hydroxylated α-Al2O3(0001), with 15.3 bridging OH per nm², O atom (in C3H9HfO3; bonded to C and Hf; accepting an H bond from O; one of 3 alike) of the adsorbed product of the step O-H* + Hf(OMe)4 → O-Hf(OMe)3* + MeOH, coverage 0.73 per nm² by r2SCAN on r2SCAN+rVV10 geometries (remark: the product may have lower forms) -> ground-state partial charge on O from Bader analysis -1.24 e, O Bader charge (core-hole state, incl. hole charge) -0.72 e, increase in the adsorbate's Bader electron population with the core hole (an overestimate of the charge transfer) 0.16, spread of the O 1s initial-state shifts across like atoms (highest minus lowest) 0.22 eV
amorphous SiO2 with 4.1 OH per nm², O atom (in C7H8OSi; bonded to C and Si; accepting an H bond from O) of the adsorbed product of the step O-H* + O-SiPh(OMe)2* → (O)2SiPh(OMe)* + MeOH (earlier: SiPh(OMe)3 binds at O-H and loses OMe as MeOH), coverage 0.69 per nm² by r2SCAN on r2SCAN+rVV10 geometries (remark: one small patch, and a learned potential made the glass; the surface is metastable, as it has a lower form; the product may have lower forms) -> ground-state partial charge on O from Bader analysis -1.39 e, O Bader charge (core-hole state, incl. hole charge) -0.79 e, increase in the adsorbate's Bader electron population with the core hole (an overestimate of the charge transfer) 0.11
monoclinic HfO2, (Zr_Hf–V_O) defect complex, defect charge +2, O site with CN = 3, host d(O–Hf) = 2.04–2.14 Å by r2SCAN -> Bader effective charge of an individual O atom at a distance of 4.2 Å from the defect center -1.35 e, Bader effective charge of an individual Hf atom at a distance of 4.4 Å from the defect center 2.65 e, Bader effective charge of an individual O atom at a distance of 4.5 Å from the defect center -1.33 e, Bader effective charge of an individual O atom at a distance of 5.2 Å from the defect center -1.33 e